Formula & Symmetry & Theory & Heat of formation [eV/atom] \\
\hline
SrAgNbO$_4$ & Cc, monoclinic & DFT (r2SCAN) & -2.5 \\